- Ag4CuNiSn2 (Pm, monoclinic), -1% [100] uniaxial strain: r²SCAN density of states within about 0.2 eV of the Fermi level 0.342 states/eV per atom
- Ta3Ag2 (I4/mmm): SCAN density of states within about 0.2 eV of the Fermi level 0.585 states/eV per atom